With r2SCAN+rVV10, we obtain for cubic CuAlCr₄Te₈ (F-43m, no. 216) a modulus of rigidity of 29.3 GPa, an E-modulus of 75.9 GPa, a Poisson ratio of 0.30, a crystal density of 6.06 g/cm^3, an inverse volume compressibility of 61.8 GPa and an A_U of 0.12.

Calculations on NbVO4 (P21/c) with r2SCAN+U yield a modulus of rigidity of 101 GPa, an E-modulus of 264 GPa, a Poisson ratio of 0.30, a crystal density of 5.17 g/cm^3, an inverse volume compressibility of 218 GPa and an A_U of 1.5.

With DFT (r2SCAN), we obtain for rhombohedral Zn₃Al₉S₁₆ (R3m, no. 160) a modulus of rigidity of 38.7 GPa, an E-modulus of 102 GPa, a Poisson ratio of 0.32, a crystal density of 3.14 g/cm^3, an inverse volume compressibility of 94.7 GPa and an A_U of 0.93.

With r2SCAN+rVV10, we obtain for tetragonal Ag₂MgSnSe₄ (I-4, no. 82) a modulus of rigidity of 11.9 GPa, an E-modulus of 33.1 GPa, a Poisson ratio of 0.39, a crystal density of 5.19 g/cm^3, an inverse volume compressibility of 51.2 GPa and an A_U of 1.0.